DFT results

Calculations on iridium(III) selenide (Pbcn) (-1.5% isotropic strain within the (001) plane) with PBE0@PBE yield a theoretical minimum direct band gap of 1.720 eV.

With PBE+D3(BJ), we obtain for AlB3N4 (Imm2) (at 1 GPa) a theoretical minimum direct band gap of 2.641 eV.

With HSE06@PBE, we obtain for ordered Mg0.5Cd0.5S (R3m) (-1% isotropic strain within the (0001) plane) a theoretical minimum direct band gap of 2.899 eV.

Calculations on GaAlAsBi (I212121) with PBE0 yield a theoretical minimum direct band gap of 1.160 eV.

Calculations on HfSnSi2O8 (I-4m2) with HSE06 yield a theoretical minimum direct band gap of 4.654 eV.

Calculations on TiSiO4 (Cmmm) with WC yield a theoretical minimum direct band gap of 1.087 eV.

With PBE, we obtain for CdZn6O7 (Imm2) a theoretical minimum direct band gap of 0.392 eV.

With HSE06, we obtain for cubic perovskite potassium niobate a theoretical minimum direct band gap of 3.461 eV.